First-principles data

Within r2SCAN + spin-orbit coupling, ScNiSn in #189 (r2SCAN-relaxed structure) is found to have a Sharvin conductance per unit area through the (0001) plane of 0.524 ×10¹⁵ S/m², a Sharvin conductance per unit area through the (10-10) plane of 0.0913 ×10¹⁵ S/m², a Sharvin conductance per unit area through the (11-20) plane of 0.0885 ×10¹⁵ S/m² and a Sharvin conductance per unit area through the (10-11) plane of 0.456 ×10¹⁵ S/m².